{"formula": "Cr8Ru", "sg": "I4/mmm", "xc": "r²SCAN", "nearest neighbours (Cr–Cr) [Å]": 2.52, "nearest neighbours (Cr–Ru) [Å]": 2.59}